{"formula": "Mo(110) with 0.9 Br per nm² on its terrace", "case": "etch step *MoBr3 + *Br → MoBr4(g) (the Mo is an adatom, and takes Br from the terrace), 1.12 nm² cell", "xc": "rev-vdW-DF2//r2SCAN+rVV10", "remark": "not checked against measurements; the initial surface has a lower form; the open-shell product is less sure", "overall reaction energy to the desorbed products [eV]": 6.54}
{"formula": "scission of surface-bound HCOOH into surface-bound HCO and OH on Ru(10-15)", "xc": "optB88-vdW//rev-vdW-DF2", "remark": "not checked against measurements", "energy of reaction with all species adsorbed separately [eV]": -0.97}